| crystal | system | functional | remark | result |
|---|---|---|---|---|
| F on O's site in amorphous In-Ga-Zn oxide (In:Ga:Zn = 1:1:2) | mean over sites | HISS | a learned potential made the glass; not checked against measurements; a lower hop is often missed; one hop doesn't show how mobile it is; the sites that gave a value needn't be typical | lowest single-hop barrier (charge +1, F moves to another place) 1.69 eV |
| O_i in a-InGaZnO₄ (quench rate 270 K/ps) | mean over sites | HSE06 (relaxed in HSE06) | a learned potential made the glass; not checked against measurements; it may sooner change its charge at most sites; a lower hop is often missed | lowest single-hop barrier (charge 0, the O-O bond passes to another pair of O) 1.43 eV |
| single hydrogen atom at an oxygen vacancy site in amorphous Al-Sn-Zn oxide, cation ratio Al:Sn:Zn = 1:2:4 | mean over sites | DD-PBE0 | a learned potential made the glass; not checked against measurements | lowest single-hop barrier (charge +1, from H on metal to a hydroxyl) 1.32 eV; lowest single-hop barrier (charge +1, H moves among the metals) 1.61 eV |
| H at an interstitial site in amorphous In-Ti oxide (In:Ti = 5:1 at. ratio) | mean over 10 sites with 3 In around the hydroxyl's O | DFT-HSE06 | a learned potential made the glass; not checked against measurements | lowest single-hop barrier (charge +1, the proton moves to another O) 0.80 eV |
| interstitial H in amorphous In2O3 (in cells of 150 atoms) | mean over sites | DFT-r2SCAN | a learned potential made the glass; not checked against measurements | lowest single-hop barrier (charge +1, the proton moves to another O) 0.76 eV |
| interstitial O in a non-crystalline In-Ga-Zn mixed oxide (In:Ga:Zn = 1:1:4 by moles of metal) | mean over sites | HISS | a learned potential made the glass; not checked against measurements; it may sooner change its charge at some sites; a lower hop is often missed | lowest single-hop barrier (charge -2, the spare oxide ion moves on) 0.68 eV |